Simulation summary

| crystal | symmetry | system | functional | remark | result |
|---|---|---|---|---|---|
| electron-attachment-induced cleavage of vapor-phase SiClBr₃ into neutral SiBr₃ and the atomic chlorine anion | - | - | r2SCAN-D4//ωB97X-D3(BJ) | not checked against measurements | thermochemical threshold energy at 0 K 0.78 eV |
| 3C-SiC | - | Ni at the C position (NiC), defect conc. 1E20/cm³, charge 0 | HSE06 (partly with r2SCAN force constants) + T-matrix and Boltzmann transport | the same calculation in r2SCAN missed its lab check; may not be converged in the phonon mesh; from a small supercell, whose images affect the defect strongly | reduction of the lattice thermal conductivity at 300 K 74 %; added thermal resistivity at 300 K 5.3 m K/kW |
| (0001) surface of ruthenium with all fcc hollow sites occupied by hydrogen atoms | - | reaction MoO2Cl2 → MoOCl2* + O*, A = 1.01 nm² per cell | r2SCAN+rVV10 | - | Mo-O distance at the transition state (a bond that the reaction breaks) 2.99 Å; lower bound on the transition state's imaginary frequency 37 cm-1 |
| gas-phase reaction [AgH]2 → 2 AgH | - | - | a collision-limit estimate on r2SCAN-D4//PBE0-D3(BJ) | not checked against measurements | log10 of an upper bound on the high-pressure rate constant in s⁻¹ (200 °C) 2.8; log10 of an upper bound on the high-pressure rate constant in s⁻¹ (300 °C) 4.9; log10 of an upper bound on the high-pressure rate constant in s⁻¹ (400 °C) 6.4 |
| am-HfO₂ with a surface OH concentration of 6.7 per nm² | - | surface O atom (bonded to Hf, and to Si of the adsorbate; accepting an H bond from O; 0.1 Å above the adsorbate-free surface's top heavy atom) beside reacted Si(nPr)Cl3 (split into C3H7Cl2Si (on O) and Cl (on Hf)), areal coverage of 0.84 per square nanometer | HSE06 ΔSCF on r2SCAN+rVV10 geometries | its lab check passed, but had no case like this; one small patch, and a learned potential made the glass; other products may be lower | core-level O 1s binding energy (from the vacuum level of the adsorbate-free surface, calibrated to one measured line) 535.79 eV; core-level O 1s binding-energy shift (relative to the substrate's own line) 1.44 eV |
| amorphous MoO3 with 4.1 OH per nm² (a model of molybdenum's native oxide) | - | reaction O-H* + Mo(NtBu)2(NMe2)2 → O-Mo(NtBu)(NHtBu)(NMe2)2* (Mo(NtBu)2(NMe2)2 = bis(tert-butylimido)bis(dimethylamido)molybdenum), 1.46 nm² cell | optB88-vdW//r2SCAN+rVV10 | not checked against measurements; one patch of a glass that a learned potential made | reaction energy (from the separated reactants to the adsorbed products) -2.39 eV |
| 4-atom Ni cluster on the TiN(111) surface terminated with a monolayer of NH substituting for the next N layer | - | lowest-energy isomer identified, without surface reaction | RPBE | the same calculation in r2SCAN+rVV10 missed its lab check; an idealized termination | binding energy per atom against isolated adatoms (positive if bound) 0.27 eV; energy to detach one atom as an isolated adatom -0.18 eV; energy per atom relative to the bulk metal 1.54 eV; binding energy per atom against free atoms (positive if bound) 2.59 eV |
| loss of one O atom from adsorbed CHCHO to the Ir(111) surface, leaving C₂H₂* and O* | - | - | rev-vdW-DF2 | this method missed its lab check | activation barrier from the adsorbed reactant 1.37 eV |
| planar-constrained hexagonal h-GaN with 33.3% of the cations replaced by Mg and 16.7% by Ta | - | no applied stress, one SQS realization with cell contents Ga₂₄Mg₁₆Ta₈N₄₈ | r2SCAN+rVV10 | not checked against measurements | lattice constant a 3.471 Å; lattice constant c 4.424 Å |
| 2,2,6,6-tetramethyl-3,5-heptanedione (enol) adsorbed on Si0.5Ge0.5(100)-(2×1), with one H on each dimer atom | - | coverage 0.41 per nm², reacted: C11H21O2 (with H from the surface, on Si) | ωB97M-V//r2SCAN+rVV10 | not checked against measurements; one random arrangement of the alloy; other products may be lower | reactive adsorption energy from the gas (negative if exothermic) -1.67 eV |
| Si | Fd3̄m | ordered alloy with Ga substituting for 1 of 16 Si atoms, electrically neutral F4̄3m cell of Si₁₅Ga, shear loading along [112̄] on (111), fully relaxed apart from the imposed shear | RPBE | not checked against measurements; earlier instabilities weren't tested | ideal shear strength (first peak of the true stress) 7.03 GPa; engineering shear strain at the peak stress 31.5 %; change in the ideal shear strength from the pure host's -10.0 % |
| amorphous SiO₂ film surface with an areal OH density of 4.1/nm² | - | reaction O-H* + Mo(NtBu)2(NMe2)2 → O-Mo(NtBu)2(NMe2)* + HNMe2 (Mo(NtBu)2(NMe2)2 = bis(tert-butylimido)bis(dimethylamido)molybdenum) at a full inhibitor layer of acetic acid (bound by AcOH + OH* → C2H3O2* + H2O; 3.4 per nm²), A = 1.45 nm² per cell | HSE06-D3(BJ)//r2SCAN+rVV10 | not checked against measurements; one patch of a glass that a learned potential made; the separated products may be too high; the slab has a lower form | reaction energy (from the separated reactants to the separated products) -0.19 eV |